Crystal  Case  Theory  Remark  Minimum principal value of the onsite force-constant tensor Φii of the nitrogen atom [eV/Å²]  on-site IFC of N (intermediate axis) [eV/Å²]  N self-force constant along the stiffest principal axis [eV/Å²]
zinc monoxide (ZnO)  N at the O position, +1 charge state with 2 unpaired e⁻  HSE06  from a small supercell, whose images affect the defect strongly  4.7  5.1  8.2